DFT results

According to PET-OMAD-S (machine-learned potential), Ga6AlBP4Sb4 (Cm) has a VRH shear modulus G of 35.02 GPa, a Hill Young's modulus EH of 89.07 GPa, a highest Γ-point phonon frequency of the simulation cell of 636.9 cm-1, an alloy formation enthalpy from the R3m parent compounds Ga3AlP2Sb2 and Ga3BP2Sb2 of 1.628 meV atom⁻¹, a νH of 0.272 and a Vickers hardness HV from an empirical formula of 5.287 GPa.

At the r2SCAN+rVV10 level, Na substituting for Nb (site 1 of 2) in NbS3-I (P-1) (1 in 8) shows a substitution energy E_sub of 2.2 eV.